Formula, Space group, Method, Result
thortveitite-type Ca2As2O7, C2/m, AFQMC on cohesion (with the RPA's size correction), atomisation energy per atom calculated with AFQMC 4.96 eV per atom; correlation share of E_coh 42 %
RbSn₃Zn(1 1 0) surface, "Cmcm, #63", r²SCAN, γ_surf 0.37 J m-2